Simulation summary

## hexagonal cadmium(II) selenide, ε_[11-20] = +1.5%, uniaxial
DFT (PBE) results
remark: without LO-TO splitting
highest phonon wavenumber at q = 0 (without LO–TO splitting): 174 cm⁻¹